Calculated properties

Task: estimate the r2SCAN result for a sheet of SnMgO2 (remark: doubtful).
Answer: harmonic mean of the directional hole effective masses 1.577 mₑ

Q: What does r2SCAN give for BaPb3 (R-3m) (-2.25% biaxial strain in the (0001) plane, other dimensions held)?
A: The average nearest-neighbor distance is 3.352 Å, the distance from lead to the closest atom in its first coordination shell is 3.153 Å and the maximum distance from Pb to its first-shell neighbors is 4.075 Å.

Q: What does HSE06 give for GeSi2 (I-4m2) (-0.5% isotropic strain within the (001) plane)?
A: The computed minimum direct band gap is 1.230 eV.

Q: What does r2SCAN give for KOs2S6 (Fd-3m) (P = 2 GPa)?
A: The mean atomic volume is 22.9 Å³ per atom.

Q: What does PBE give for LaYV2O6 (P4/mmm) (remark: not the ground state; doubtful)?
A: The magnetic moment per atom is 0.26 μB per atom.

Q: What does PBEsol give for Cd2InAl3O8 (Cm)?
A: The unit-cell edge length a is 18.00 Å, the unit-cell edge length b is 3.201 Å, the lattice parameter c is 5.587 Å, the ρ_calc is 5.695 g/cc, the average nearest-neighbor distance is 1.948 Å and the lattice angle β of the conventional cell is 96.47 deg.

Task: estimate the MACE-MPA-0 (machine-learned potential) result for AuBiSSe (R3m) (remark: doubtful: it includes the strain energy of another functional's geometry).
Answer: formation energy per atom -0.02 eV atom⁻¹

Q: What does AM05 give for Pb3ZrSn2O9 (P-3m1)?
A: The computed band-gap energy is 2.50 eV.